First-principles data

We ran HISS on a Cu dopant on a Hf site in baddeleyite-type HfO$_2$ (net spin 1 μB at charge 0 and 2 μB at charge -1, in a metastable form at charge 0) (remark: the same atoms are lower as another defect; may be a broken-symmetry spin state; the spin is unsure; the host also self-traps holes; such barriers missed their lab check, and real ones can be far lower) and found that its height of the crossing point above the initial-state minimum in the configuration coordinate diagram, hole capture at q = -1 is 0.00 eV and its ΔE$_b$ for h⁺ capture (Marcus), initial charge state -1 is 0.00 eV.